Relaxed structures from a DFT study of W on Si's site at the Si core of the basal 30° Shockley partial in SiC (P63mc)

They can include metastable forms and reference structures, such as a clean host or a free molecule. Learned potentials proposed many of the starting structures, and made any amorphous part.

The defect in the perfect supercell (C448Si447W, net moment 2 μB), relaxed in r2SCAN:
896
Lattice="18.6574 -20.1532 -1.5388 18.6574 20.1532 1.5388 0 0 12.3107" pbc="T T T"
Si 17.767 -17.625 0
C 17.767 -15.732 0
Si 15.991 -15.112 0
Si 21.324 -15.111 0
C 15.991 -13.224 0
C 21.323 -13.223 0
Si 14.215 -12.595 0
Si 19.546 -12.593 0
Si 24.877 -12.595 0
C 14.215 -10.7 0
C 19.546 -10.699 0
C 24.876 -10.7 0
Si 10.662 -10.078 0
Si 15.992 -10.076 0
Si 21.323 -10.076 0
Si 26.653 -10.078 0
C 10.663 -8.19 0
C 15.993 -8.188 0
C 21.323 -8.188 0
C 26.652 -8.189 0
Si 7.112 -7.561 -0.001
Si 12.44 -7.558 0
Si 17.769 -7.557 0
Si 23.099 -7.557 0
Si 28.429 -7.559 0
C 7.116 -5.667 -0.001
C 12.441 -5.664 0
C 17.77 -5.663 0
C 23.099 -5.663 0
C 28.428 -5.664 0
Si 5.341 -5.044 -0.002
Si 10.665 -5.04 0
Si 15.993 -5.039 0
Si 21.322 -5.039 0
Si 26.651 -5.04 0
Si 31.98 -5.04 0
C 5.362 -3.154 -0.011
C 10.667 -3.151 0
C 15.994 -3.151 0
C 21.322 -3.151 0
C 26.65 -3.151 0
C 31.977 -3.151 -0.001
Si 3.593 -2.521 -0.015
Si 8.892 -2.52 -0.001
Si 14.218 -2.52 0
Si 19.546 -2.52 0
Si 24.874 -2.52 0
Si 30.202 -2.52 0
C 3.56 -0.623 0.001
C 8.888 -0.625 0
C 14.217 -0.625 0
C 19.546 -0.625 0
C 24.875 -0.625 0
C 30.204 -0.625 0
C 35.535 -0.623 -0.004
Si 5.337 0.001 0
Si 10.664 -0.001 0
Si 15.993 -0.002 0
Si 21.322 -0.002 0
Si 26.651 -0.001 0
Si 31.981 -0.001 0
C 18.592 16.954 1.431
Si 20.435 -17.625 1.54
C 15.103 -15.738 1.539
C 20.434 -15.732 1.54
Si 18.656 -15.111 1.54
C 13.326 -13.227 1.539
C 18.657 -13.223 1.539
C 23.989 -13.224 1.54
Si 16.88 -12.594 1.539
Si 22.212 -12.594 1.539
C 11.55 -10.702 1.539
C 16.88 -10.699 1.539
C 22.211 -10.7 1.539
Si 13.327 -10.077 1.539
Si 18.657 -10.076 1.539
Si 23.988 -10.077 1.539
C 7.999 -8.191 1.539
C 13.328 -8.189 1.539
C 18.657 -8.188 1.539
C 23.987 -8.188 1.539
C 29.317 -8.19 1.539
Si 9.776 -7.559 1.539
Si 15.105 -7.558 1.539
Si 20.434 -7.557 1.539
Si 25.764 -7.558 1.539
C 9.778 -5.665 1.539
C 15.105 -5.663 1.539
C 20.434 -5.663 1.539
C 25.763 -5.663 1.539
C 31.093 -5.664 1.539
Si 8.002 -5.041 1.539
Si 13.329 -5.04 1.539
Si 18.658 -5.039 1.539
Si 23.987 -5.039 1.539
Si 29.316 -5.04 1.539
C 8.007 -3.152 1.539
C 13.33 -3.151 1.539
C 18.658 -3.151 1.539
C 23.986 -3.151 1.539
C 29.314 -3.151 1.539
Si 6.233 -2.52 1.539
Si 11.554 -2.52 1.539
Si 16.882 -2.52 1.539
Si 22.21 -2.52 1.539
Si 27.538 -2.52 1.539
Si 32.865 -2.52 1.539
C 6.224 -0.625 1.539
C 11.552 -0.625 1.539
C 16.881 -0.625 1.539
C 22.21 -0.625 1.539
C 27.54 -0.625 1.539
C 32.87 -0.625 1.539
C 0.889 -0.47 1.539
Si 2.683 0.032 1.539
Si 8.001 -0.001 1.539
Si 13.329 -0.002 1.539
Si 18.658 -0.002 1.539
Si 23.987 -0.001 1.539
Si 29.316 -0.001 1.539
Si 34.648 0 1.539
C 2.68 1.915 1.539
C 7.999 1.888 1.539
C 13.328 1.887 1.539
C 18.658 1.887 1.539
C 23.988 1.887 1.539
C 29.317 1.888 1.539
C 34.649 1.889 1.539
Si 4.452 2.532 1.539
Si 9.775 2.519 1.539
Si 15.104 2.518 1.539
Si 20.434 2.518 1.539
Si 25.764 2.518 1.539
Si 31.094 2.519 1.539
C 4.448 4.423 1.539
C 9.774 4.413 1.539
C 15.104 4.412 1.539
C 20.434 4.412 1.539
C 25.765 4.413 1.539
C 31.095 4.414 1.539
Si 7.997 5.038 1.539
Si 13.327 5.036 1.539
Si 18.657 5.035 1.539
Si 23.988 5.036 1.539
Si 29.318 5.037 1.539
C 7.996 6.926 1.539
C 13.326 6.924 1.539
C 18.657 6.923 1.539
C 23.989 6.924 1.539
C 29.319 6.926 1.539
Si 11.549 7.556 1.539
Si 16.88 7.554 1.539
Si 22.212 7.554 1.539
Si 27.542 7.556 1.539
C 16.88 9.448 1.539
C 22.212 9.449 1.538
C 11.549 9.451 1.539
C 27.543 9.45 1.539
Si 13.325 10.073 1.539
Si 18.657 10.071 1.539
Si 23.99 10.071 1.537
C 13.325 11.962 1.539
C 18.656 11.959 1.537
C 23.992 11.958 1.536
Si 15.101 12.592 1.539
Si 20.436 12.588 1.537
C 15.101 14.488 1.538
C 20.435 14.484 1.538
Si 18.645 15.081 1.52
Si 16.847 17.632 1.516
Si 18.649 -20.121 1.552
C 18.65 -18.238 1.551
Si 17.764 -17.62 3.084
C 17.766 -15.729 3.082
Si 15.989 -15.111 3.079
Si 21.323 -15.112 3.078
C 15.991 -13.224 3.078
C 21.323 -13.224 3.078
Si 14.214 -12.594 3.078
Si 19.546 -12.593 3.078
Si 24.877 -12.595 3.078
C 14.215 -10.7 3.078
C 19.546 -10.699 3.078
C 24.876 -10.7 3.078
Si 10.662 -10.078 3.078
Si 15.992 -10.076 3.078
Si 21.323 -10.076 3.078
Si 26.653 -10.078 3.078
C 10.663 -8.19 3.078
C 15.993 -8.188 3.078
C 21.323 -8.188 3.078
C 26.652 -8.189 3.078
Si 7.112 -7.561 3.079
Si 12.44 -7.558 3.078
Si 17.769 -7.557 3.078
Si 23.099 -7.557 3.078
Si 28.429 -7.559 3.078
C 7.116 -5.667 3.079
C 12.441 -5.664 3.078
C 17.77 -5.663 3.078
C 23.099 -5.663 3.078
C 28.428 -5.664 3.078
Si 5.341 -5.044 3.08
Si 10.665 -5.04 3.078
Si 15.993 -5.039 3.078
Si 21.322 -5.039 3.078
Si 26.651 -5.04 3.078
Si 31.98 -5.04 3.078
C 5.362 -3.154 3.088
C 10.667 -3.151 3.078
C 15.994 -3.151 3.078
C 21.322 -3.151 3.078
C 26.65 -3.151 3.078
C 31.977 -3.151 3.079
Si 3.593 -2.521 3.092
Si 8.892 -2.52 3.079
Si 14.218 -2.52 3.078
Si 19.546 -2.52 3.078
Si 24.874 -2.52 3.078
Si 30.202 -2.52 3.078
C 3.56 -0.623 3.077
C 8.888 -0.625 3.078
C 14.217 -0.625 3.078
C 19.546 -0.625 3.078
C 24.875 -0.625 3.078
C 30.204 -0.625 3.078
C 35.535 -0.623 3.082
Si 5.337 0.001 3.078
Si 10.664 -0.001 3.078
Si 15.993 -0.002 3.078
Si 21.322 -0.002 3.078
Si 26.651 -0.001 3.078
Si 31.981 -0.001 3.078
C 5.335 1.891 3.078
C 10.663 1.887 3.078
C 15.993 1.887 3.078
C 21.323 1.887 3.078
C 26.652 1.887 3.078
C 31.983 1.888 3.078
Si 7.111 2.52 3.079
Si 12.44 2.518 3.078
Si 17.769 2.518 3.078
Si 23.099 2.518 3.078
Si 28.429 2.518 3.078
Si 33.76 2.52 3.078
C 7.109 4.415 3.078
C 12.439 4.412 3.078
C 17.769 4.412 3.078
C 23.1 4.412 3.078
C 28.43 4.413 3.078
Si 5.333 5.042 3.079
Si 10.662 5.037 3.078
Si 15.992 5.035 3.078
Si 21.323 5.035 3.078
Si 26.653 5.036 3.078
Si 31.983 5.038 3.078
C 10.661 6.925 3.078
C 15.992 6.924 3.078
C 21.323 6.924 3.078
C 26.654 6.925 3.078
Si 8.884 7.557 3.078
Si 14.214 7.555 3.078
Si 19.546 7.554 3.078
Si 24.877 7.555 3.078
Si 30.207 7.557 3.078
C 14.214 9.449 3.078
C 19.546 9.449 3.078
C 24.878 9.449 3.078
C 8.884 9.452 3.078
Si 10.66 10.075 3.078
Si 15.991 10.072 3.078
Si 21.324 10.071 3.078
Si 26.655 10.073 3.078
C 15.989 11.96 3.078
C 21.326 11.96 3.078
Si 12.436 12.594 3.078
Si 17.766 12.587 3.078
Si 23.11 12.582 3.078
C 17.766 14.483 3.078
C 23.122 14.469 3.078
Si 15.989 15.113 3.078
Si 21.348 15.082 3.078
C 15.986 17.003 3.078
C 21.455 16.955 3.078
W 19.548 17.649 3.078
Si 18.654 -20.151 4.618
C 18.655 -18.262 4.618
Si 20.433 -17.633 4.616
C 15.101 -15.738 4.617
C 20.433 -15.737 4.616
Si 18.657 -15.111 4.618
C 13.326 -13.226 4.617
C 18.658 -13.223 4.617
C 23.988 -13.226 4.617
Si 16.88 -12.594 4.617
Si 22.211 -12.594 4.617
C 11.55 -10.702 4.617
C 16.881 -10.7 4.617
C 22.211 -10.7 4.617
Si 13.327 -10.077 4.617
Si 18.658 -10.076 4.617
Si 23.988 -10.077 4.617
C 7.999 -8.191 4.618
C 13.328 -8.189 4.617
C 18.658 -8.188 4.617
C 23.987 -8.188 4.617
C 29.317 -8.19 4.617
Si 9.776 -7.559 4.617
Si 15.105 -7.557 4.617
Si 20.434 -7.557 4.617
Si 25.764 -7.558 4.617
C 9.778 -5.664 4.618
C 15.106 -5.663 4.617
C 20.434 -5.663 4.617
C 25.763 -5.663 4.616
C 31.092 -5.665 4.616
Si 8.002 -5.04 4.618
Si 13.329 -5.04 4.617
Si 18.658 -5.039 4.617
Si 23.987 -5.039 4.616
Si 29.315 -5.04 4.616
C 8.009 -3.152 4.621
C 13.33 -3.151 4.617
C 18.658 -3.151 4.617
C 23.986 -3.151 4.616
C 29.313 -3.151 4.617
Si 6.236 -2.52 4.623
Si 11.554 -2.52 4.617
Si 16.882 -2.52 4.617
Si 22.21 -2.52 4.616
Si 27.538 -2.52 4.616
Si 32.856 -2.52 4.624
C 0.886 -0.623 4.619
C 6.225 -0.624 4.618
C 11.553 -0.625 4.617
C 16.881 -0.625 4.617
C 22.21 -0.625 4.616
C 27.539 -0.625 4.617
C 32.867 -0.625 4.618
Si 2.666 0 4.616
Si 8.001 -0.001 4.617
Si 13.329 -0.002 4.617
Si 18.658 -0.002 4.617
Si 23.987 -0.001 4.616
Si 29.316 -0.001 4.617
Si 34.645 0.001 4.62
C 2.665 1.889 4.616
C 7.999 1.888 4.617
C 13.328 1.887 4.617
C 18.658 1.887 4.616
C 23.987 1.887 4.616
C 29.317 1.888 4.617
C 34.646 1.891 4.619
Si 4.443 2.52 4.616
Si 9.775 2.519 4.617
Si 15.105 2.518 4.617
Si 20.434 2.518 4.617
Si 25.764 2.518 4.616
Si 31.094 2.519 4.617
C 4.443 4.415 4.616
C 9.774 4.413 4.617
C 15.104 4.412 4.617
C 20.434 4.412 4.617
C 25.765 4.413 4.617
C 31.095 4.414 4.617
Si 7.997 5.038 4.617
Si 13.327 5.036 4.617
Si 18.657 5.035 4.617
Si 23.988 5.036 4.617
Si 29.318 5.037 4.617
C 7.996 6.926 4.617
C 13.326 6.924 4.617
C 18.657 6.923 4.617
C 23.989 6.924 4.617
C 29.319 6.926 4.617
Si 11.549 7.556 4.617
Si 16.88 7.554 4.617
Si 22.212 7.554 4.617
Si 27.542 7.556 4.617
C 16.88 9.448 4.617
C 22.212 9.449 4.617
C 11.549 9.45 4.617
C 27.543 9.45 4.617
Si 13.325 10.073 4.617
Si 18.657 10.071 4.617
Si 23.99 10.071 4.618
C 13.325 11.962 4.617
C 18.656 11.959 4.618
C 23.992 11.958 4.619
Si 15.101 12.592 4.617
Si 20.436 12.588 4.618
C 15.101 14.488 4.617
C 20.435 14.484 4.617
Si 18.645 15.081 4.636
Si 16.847 17.632 4.639
C 18.592 16.955 4.724
Si 17.767 -17.631 6.155
C 17.768 -15.736 6.155
Si 15.991 -15.114 6.155
Si 21.323 -15.114 6.155
C 15.992 -13.225 6.155
C 21.323 -13.226 6.155
Si 14.215 -12.595 6.155
Si 19.546 -12.593 6.155
Si 24.877 -12.596 6.155
C 14.215 -10.701 6.155
C 19.546 -10.699 6.155
C 24.876 -10.701 6.155
Si 10.662 -10.078 6.156
Si 15.992 -10.076 6.155
Si 21.323 -10.076 6.155
Si 26.652 -10.078 6.155
C 10.663 -8.19 6.156
C 15.993 -8.188 6.155
C 21.323 -8.188 6.155
C 26.652 -8.189 6.155
Si 7.11 -7.559 6.156
Si 12.44 -7.558 6.156
Si 17.77 -7.557 6.155
Si 23.099 -7.557 6.155
Si 28.428 -7.559 6.155
C 7.11 -5.664 6.155
C 12.441 -5.663 6.156
C 17.77 -5.663 6.155
C 23.099 -5.663 6.155
C 28.427 -5.664 6.155
Si 5.333 -5.04 6.155
Si 10.665 -5.04 6.156
Si 15.994 -5.039 6.155
Si 21.323 -5.039 6.155
Si 26.651 -5.04 6.155
Si 31.977 -5.041 6.157
C 5.336 -3.151 6.156
C 10.668 -3.151 6.157
C 15.994 -3.151 6.155
C 21.322 -3.151 6.155
C 26.649 -3.151 6.155
C 31.97 -3.152 6.159
Si 3.558 -2.519 6.157
Si 8.893 -2.52 6.158
Si 14.218 -2.52 6.155
Si 19.546 -2.52 6.155
Si 24.874 -2.52 6.155
Si 30.198 -2.52 6.157
C 3.556 -0.624 6.155
C 8.889 -0.625 6.156
C 14.217 -0.625 6.155
C 19.546 -0.625 6.155
C 24.875 -0.625 6.155
C 30.203 -0.625 6.156
C 35.535 -0.625 6.156
Si 5.333 0 6.155
Si 10.665 -0.001 6.156
Si 15.993 -0.002 6.155
Si 21.322 -0.002 6.155
Si 26.651 -0.001 6.155
Si 31.979 -0.001 6.156
C 5.332 1.888 6.155
C 10.663 1.887 6.156
C 15.993 1.887 6.155
C 21.323 1.887 6.155
C 26.652 1.887 6.155
C 31.981 1.888 6.156
Si 7.109 2.519 6.155
Si 12.44 2.518 6.156
Si 17.77 2.518 6.155
Si 23.099 2.518 6.155
Si 28.429 2.519 6.155
Si 33.757 2.521 6.156
C 7.108 4.414 6.155
C 12.439 4.413 6.155
C 17.769 4.412 6.155
C 23.1 4.412 6.155
C 28.43 4.413 6.155
Si 5.331 5.038 6.155
Si 10.662 5.037 6.156
Si 15.992 5.035 6.155
Si 21.323 5.035 6.155
Si 26.653 5.036 6.155
Si 31.982 5.038 6.156
C 10.661 6.925 6.155
C 15.992 6.924 6.155
C 21.323 6.924 6.155
C 26.654 6.925 6.155
Si 8.884 7.557 6.155
Si 14.214 7.554 6.155
Si 19.546 7.554 6.155
Si 24.877 7.555 6.156
Si 30.207 7.557 6.156
C 14.213 9.448 6.155
C 19.546 9.448 6.155
C 24.878 9.449 6.157
C 8.884 9.451 6.155
Si 10.66 10.074 6.155
Si 15.989 10.07 6.156
Si 21.324 10.072 6.156
Si 26.655 10.074 6.156
C 15.987 11.956 6.156
C 21.324 11.96 6.157
Si 12.436 12.594 6.155
Si 17.763 12.581 6.162
Si 23.101 12.593 6.155
C 17.756 14.467 6.171
C 23.102 14.489 6.155
Si 15.983 15.108 6.16
Si 21.323 15.113 6.155
C 15.965 16.998 6.172
C 21.325 17.004 6.156
Si 19.541 17.633 6.189
Si 18.654 -20.151 7.692
C 18.655 -18.262 7.693
Si 20.433 -17.633 7.694
C 15.101 -15.738 7.694
C 20.433 -15.737 7.694
Si 18.657 -15.111 7.693
C 13.326 -13.226 7.694
C 18.658 -13.223 7.693
C 23.988 -13.226 7.694
Si 16.88 -12.594 7.694
Si 22.211 -12.594 7.694
C 11.551 -10.702 7.694
C 16.881 -10.7 7.694
C 22.211 -10.7 7.694
Si 13.327 -10.077 7.694
Si 18.658 -10.076 7.694
Si 23.988 -10.077 7.694
C 7.998 -8.19 7.694
C 13.328 -8.189 7.694
C 18.658 -8.188 7.694
C 23.987 -8.188 7.694
C 29.316 -8.191 7.694
Si 9.775 -7.558 7.694
Si 15.105 -7.557 7.694
Si 20.434 -7.557 7.694
Si 25.764 -7.558 7.694
C 9.776 -5.664 7.694
C 15.106 -5.663 7.694
C 20.434 -5.663 7.694
C 25.763 -5.663 7.694
C 31.089 -5.666 7.694
Si 7.999 -5.04 7.694
Si 13.33 -5.04 7.694
Si 18.658 -5.039 7.694
Si 23.987 -5.039 7.694
Si 29.313 -5.04 7.694
C 8.001 -3.151 7.694
C 13.331 -3.151 7.694
C 18.658 -3.151 7.694
C 23.986 -3.151 7.694
C 29.309 -3.152 7.694
Si 6.224 -2.52 7.694
Si 11.556 -2.52 7.694
Si 16.882 -2.52 7.694
Si 22.21 -2.52 7.694
Si 27.536 -2.52 7.694
Si 32.863 -2.521 7.694
C 0.888 -0.624 7.694
C 6.222 -0.625 7.694
C 11.553 -0.625 7.694
C 16.881 -0.625 7.694
C 22.21 -0.625 7.694
C 27.538 -0.625 7.694
C 32.868 -0.625 7.694
Si 2.666 0 7.694
Si 7.999 -0.001 7.694
Si 13.329 -0.002 7.694
Si 18.658 -0.002 7.694
Si 23.987 -0.001 7.694
Si 29.315 -0.001 7.694
Si 34.645 0 7.694
C 2.665 1.889 7.694
C 7.998 1.888 7.694
C 13.328 1.887 7.694
C 18.658 1.887 7.694
C 23.987 1.887 7.694
C 29.316 1.888 7.694
C 34.647 1.889 7.694
Si 4.442 2.519 7.694
Si 9.774 2.518 7.694
Si 15.105 2.518 7.694
Si 20.434 2.517 7.694
Si 25.764 2.518 7.694
Si 31.093 2.519 7.694
C 4.442 4.414 7.694
C 9.773 4.413 7.694
C 15.104 4.412 7.694
C 20.434 4.412 7.694
C 25.765 4.413 7.694
C 31.094 4.414 7.694
Si 7.997 5.037 7.694
Si 13.327 5.036 7.694
Si 18.658 5.035 7.694
Si 23.988 5.036 7.694
Si 29.318 5.037 7.694
C 7.996 6.926 7.694
C 13.326 6.924 7.694
C 18.657 6.923 7.694
C 23.988 6.924 7.694
C 29.319 6.926 7.694
Si 11.549 7.556 7.694
Si 16.88 7.554 7.694
Si 22.212 7.555 7.694
Si 27.542 7.556 7.694
C 16.88 9.448 7.694
C 22.212 9.449 7.694
C 11.548 9.45 7.694
C 27.543 9.451 7.695
Si 13.325 10.073 7.694
Si 18.658 10.069 7.695
Si 23.989 10.074 7.694
C 13.323 11.961 7.695
C 18.658 11.956 7.697
C 23.99 11.963 7.694
Si 15.099 12.59 7.695
Si 20.434 12.592 7.694
C 15.095 14.485 7.697
C 20.433 14.488 7.694
Si 18.653 15.108 7.699
C 18.651 16.998 7.713
Si 16.872 17.632 7.699
Si 17.764 -17.62 9.226
C 17.766 -15.729 9.229
Si 15.989 -15.111 9.232
Si 21.323 -15.112 9.232
C 15.991 -13.224 9.233
C 21.323 -13.224 9.232
Si 14.214 -12.594 9.233
Si 19.546 -12.593 9.233
Si 24.877 -12.595 9.232
C 14.215 -10.7 9.233
C 19.546 -10.699 9.233
C 24.876 -10.7 9.233
Si 10.662 -10.078 9.233
Si 15.992 -10.077 9.233
Si 21.323 -10.076 9.233
Si 26.652 -10.078 9.233
C 10.663 -8.19 9.233
C 15.993 -8.188 9.233
C 21.323 -8.188 9.233
C 26.652 -8.189 9.233
Si 7.11 -7.559 9.233
Si 12.44 -7.558 9.233
Si 17.77 -7.557 9.233
Si 23.099 -7.557 9.233
Si 28.428 -7.559 9.233
C 7.11 -5.664 9.233
C 12.441 -5.664 9.233
C 17.77 -5.663 9.233
C 23.099 -5.663 9.233
C 28.427 -5.664 9.234
Si 5.333 -5.04 9.233
Si 10.665 -5.04 9.232
Si 15.994 -5.039 9.233
Si 21.323 -5.039 9.233
Si 26.651 -5.04 9.233
Si 31.977 -5.041 9.232
C 5.336 -3.151 9.232
C 10.668 -3.151 9.232
C 15.994 -3.151 9.233
C 21.322 -3.151 9.233
C 26.649 -3.151 9.233
C 31.97 -3.152 9.229
Si 3.558 -2.519 9.231
Si 8.893 -2.52 9.231
Si 14.218 -2.52 9.233
Si 19.546 -2.52 9.233
Si 24.874 -2.52 9.233
Si 30.198 -2.52 9.231
C 3.556 -0.624 9.233
C 8.889 -0.625 9.232
C 14.217 -0.625 9.233
C 19.546 -0.625 9.233
C 24.875 -0.625 9.233
C 30.203 -0.625 9.233
C 35.535 -0.625 9.232
Si 5.333 0 9.233
Si 10.665 -0.001 9.233
Si 15.993 -0.002 9.233
Si 21.322 -0.002 9.233
Si 26.651 -0.001 9.233
Si 31.979 -0.001 9.232
C 5.332 1.888 9.233
C 10.663 1.887 9.233
C 15.993 1.887 9.233
C 21.323 1.887 9.233
C 26.652 1.887 9.233
C 31.981 1.888 9.232
Si 7.109 2.519 9.233
Si 12.44 2.518 9.233
Si 17.77 2.517 9.233
Si 23.099 2.518 9.233
Si 28.429 2.519 9.233
Si 33.757 2.521 9.232
C 7.108 4.414 9.233
C 12.439 4.412 9.233
C 17.769 4.412 9.233
C 23.1 4.412 9.233
C 28.43 4.413 9.233
Si 5.331 5.038 9.233
Si 10.662 5.037 9.233
Si 15.992 5.035 9.233
Si 21.323 5.035 9.233
Si 26.653 5.037 9.233
Si 31.982 5.038 9.233
C 10.661 6.925 9.233
C 15.992 6.923 9.233
C 21.323 6.923 9.233
C 26.653 6.925 9.233
Si 8.884 7.557 9.233
Si 14.214 7.555 9.233
Si 19.547 7.553 9.233
Si 24.877 7.556 9.233
Si 30.207 7.557 9.233
C 14.214 9.449 9.233
C 19.547 9.446 9.233
C 8.883 9.451 9.233
C 24.878 9.45 9.233
Si 10.66 10.074 9.233
Si 15.991 10.071 9.233
Si 21.323 10.073 9.233
Si 26.655 10.075 9.233
C 15.99 11.959 9.233
C 21.323 11.962 9.233
Si 12.434 12.593 9.233
Si 17.767 12.589 9.233
Si 23.101 12.594 9.233
C 17.764 14.483 9.233
C 23.1 14.489 9.233
Si 15.986 15.109 9.233
Si 21.323 15.113 9.233
C 15.982 16.999 9.233
C 21.324 17.003 9.233
Si 19.544 17.633 9.233
Si 18.649 -20.121 10.758
C 18.65 -18.238 10.76
Si 20.435 -17.625 10.771
C 15.103 -15.738 10.772
C 20.434 -15.732 10.771
Si 18.656 -15.111 10.771
C 13.326 -13.227 10.772
C 18.657 -13.223 10.772
C 23.989 -13.224 10.771
Si 16.88 -12.594 10.772
Si 22.212 -12.594 10.771
C 11.55 -10.702 10.772
C 16.88 -10.699 10.772
C 22.211 -10.7 10.772
Si 13.327 -10.077 10.772
Si 18.657 -10.076 10.772
Si 23.988 -10.077 10.772
C 7.999 -8.191 10.771
C 13.328 -8.189 10.772
C 18.658 -8.188 10.772
C 23.987 -8.188 10.772
C 29.317 -8.19 10.772
Si 9.776 -7.559 10.771
Si 15.105 -7.557 10.772
Si 20.434 -7.557 10.772
Si 25.764 -7.558 10.772
C 9.778 -5.664 10.771
C 15.106 -5.663 10.772
C 20.434 -5.663 10.772
C 25.763 -5.663 10.772
C 31.092 -5.665 10.772
Si 8.002 -5.04 10.77
Si 13.329 -5.04 10.772
Si 18.658 -5.039 10.772
Si 23.987 -5.039 10.772
Si 29.315 -5.04 10.772
C 8.009 -3.152 10.768
C 13.33 -3.151 10.772
C 18.658 -3.151 10.772
C 23.986 -3.151 10.772
C 29.313 -3.151 10.772
Si 6.236 -2.52 10.765
Si 11.554 -2.52 10.771
Si 16.882 -2.52 10.772
Si 22.21 -2.52 10.772
Si 27.538 -2.52 10.772
Si 32.856 -2.52 10.765
C 0.886 -0.623 10.769
C 6.225 -0.624 10.77
C 11.553 -0.625 10.772
C 16.881 -0.625 10.772
C 22.21 -0.625 10.772
C 27.539 -0.625 10.772
C 32.867 -0.625 10.77
Si 2.666 0 10.773
Si 8.001 -0.001 10.771
Si 13.329 -0.002 10.772
Si 18.658 -0.002 10.772
Si 23.987 -0.001 10.772
Si 29.316 -0.001 10.772
Si 34.645 0.001 10.769
C 2.665 1.889 10.772
C 7.999 1.888 10.771
C 13.328 1.887 10.772
C 18.658 1.887 10.772
C 23.987 1.887 10.772
C 29.317 1.888 10.772
C 34.646 1.891 10.77
Si 4.443 2.52 10.772
Si 9.775 2.519 10.772
Si 15.105 2.518 10.772
Si 20.434 2.518 10.772
Si 25.764 2.518 10.772
Si 31.094 2.519 10.772
C 4.443 4.415 10.772
C 9.774 4.413 10.772
C 15.104 4.412 10.772
C 20.434 4.412 10.772
C 25.765 4.413 10.772
C 31.095 4.414 10.772
Si 7.997 5.038 10.771
Si 13.327 5.036 10.772
Si 18.658 5.035 10.772
Si 23.988 5.036 10.772
Si 29.318 5.037 10.772
C 7.996 6.926 10.772
C 13.326 6.924 10.772
C 18.657 6.923 10.772
C 23.988 6.924 10.772
C 29.319 6.926 10.772
Si 11.549 7.556 10.772
Si 16.88 7.554 10.772
Si 22.212 7.555 10.772
Si 27.542 7.556 10.772
C 11.548 9.45 10.772
C 16.88 9.448 10.772
C 22.212 9.449 10.771
C 27.543 9.451 10.772
Si 13.325 10.073 10.772
Si 18.658 10.069 10.771
Si 23.989 10.074 10.772
C 13.323 11.961 10.772
C 18.658 11.956 10.769
C 23.99 11.963 10.772
Si 15.099 12.59 10.771
Si 20.434 12.592 10.772
C 15.095 14.485 10.769
C 20.433 14.488 10.772
Si 18.653 15.108 10.768
C 18.651 16.998 10.753
Si 16.872 17.632 10.767
C 5.335 1.891 12.311
C 10.663 1.887 12.311
C 15.993 1.887 12.311
C 21.323 1.887 12.311
C 26.652 1.887 12.311
C 31.983 1.888 12.311
Si 7.111 2.52 12.31
Si 12.44 2.518 12.311
Si 17.769 2.517 12.311
Si 23.099 2.518 12.311
Si 28.429 2.518 12.311
Si 33.76 2.52 12.31
C 7.109 4.415 12.31
C 12.439 4.412 12.311
C 17.769 4.412 12.311
C 23.1 4.412 12.311
C 28.43 4.413 12.311
Si 5.333 5.042 12.31
Si 10.662 5.037 12.311
Si 15.992 5.035 12.311
Si 21.323 5.035 12.311
Si 26.653 5.036 12.311
Si 31.983 5.038 12.311
C 10.661 6.925 12.311
C 15.992 6.923 12.311
C 21.323 6.924 12.31
C 26.654 6.925 12.311
Si 8.884 7.557 12.311
Si 14.214 7.554 12.311
Si 19.546 7.554 12.311
Si 24.877 7.555 12.31
Si 30.207 7.557 12.311
C 14.213 9.448 12.311
C 19.546 9.448 12.311
C 24.878 9.449 12.309
C 8.883 9.451 12.311
Si 10.66 10.074 12.311
Si 15.989 10.07 12.31
Si 21.324 10.072 12.31
Si 26.655 10.074 12.31
C 15.987 11.956 12.31
C 21.324 11.96 12.309
Si 12.436 12.594 12.311
Si 17.763 12.581 12.304
Si 23.101 12.593 12.311
C 17.756 14.467 12.295
C 23.102 14.489 12.311
Si 15.983 15.108 12.306
Si 21.323 15.113 12.311
C 15.965 16.998 12.294
C 21.325 17.004 12.309
Si 19.541 17.633 12.277
